First-principles data

Task: estimate the DFT-r2SCAN result for InHg (R-3m, no. 166) ((0001) biaxial strain, ε = -2.4%) (remark: doubtful: the k-mesh, or the interpolation on it, may be too coarse).
Answer: lowest optical phonon at the zone centre (negative if imaginary) 59.48 cm⁻¹

Task: estimate the SevenNet-0 (machine-learned potential) result for Ta2CO (P-6m2).
Answer: lowest optical phonon at the zone centre (negative if imaginary) -268.2 cm⁻¹

Task: estimate the SevenNet-0 (machine-learned potential) result for Bi2Mg2Ca (P-3m1, no. 164) ([11-20] axis strained by -4.5%, remaining dimensions unchanged).
Answer: lowest optical phonon at the zone centre (negative if imaginary) 49.69 cm⁻¹

Q: What does DFT-PBEsol give for a 2D sheet of WTe2 (in-plane strain: +3%, biaxial)?
A: The lowest optical phonon at the zone centre (negative if imaginary) is 120.2 cm⁻¹.

Q: What does DFT-PBE give for Ca4CSI2 (C2/m, no. 12)?
A: The lowest optical phonon at the zone centre (negative if imaginary) is 60.16 cm⁻¹.

Q: What does PET-MAD-S 1.6 (machine-learned potential) give for Al6P2As3Sb (Cm, no. 8)?
A: The lowest optical phonon at the zone centre (negative if imaginary) is 78.22 cm⁻¹.

Task: estimate the GFN1-xTB (tight binding) result for TaSi4C5 (R3m, no. 160).
Answer: lowest optical phonon at the zone centre (negative if imaginary) 71.43 cm⁻¹

Task: estimate the PET-OMat-S (machine-learned potential) result for alpha-Mg3Bi2 (P-3m1).
Answer: lowest optical phonon at the zone centre (negative if imaginary) 51.27 cm⁻¹

Q: What does SevenNet-l3i5 (machine-learned potential) give for WCoSi4 (P4/mmm)?
A: The lowest optical phonon at the zone centre (negative if imaginary) is 153.1 cm⁻¹.

Task: estimate the DFT (LDA) result for ordered Si0.5Ge0.125Sn0.375 (P2, no. 3).
Answer: lowest optical phonon at the zone centre (negative if imaginary) 57.88 cm⁻¹

Task: estimate the PET-MAD-S 1.6 (machine-learned potential) result for Tl3InC3 (P-6m2, no. 187).
Answer: lowest optical phonon at the zone centre (negative if imaginary) 36.40 cm⁻¹

Task: estimate the PET-OMat-S+D3(BJ) (machine-learned potential) result for FeMgK2F6 (C2/m, no. 12).
Answer: lowest optical phonon at the zone centre (negative if imaginary) 97.77 cm⁻¹